First-principles data

According to RPBE ΔSCF on r²SCAN+rVV10 geometries, a surface Co atom (bonded to 9 Co, and to O of the adsorbate; 0.1 Å above the adsorbate-free surface's top heavy atom) beside intact adsorbed H2O on Co(0001) (clean surface) (coverage 1.19 per nm²) (remark: its calibration, in a metal, may not carry over; about the mean of a spin-split line) has a Co 2p3/2 core-level binding energy (CLBE, Fermi-level reference, aligned to one measured peak) of 778.14 eV.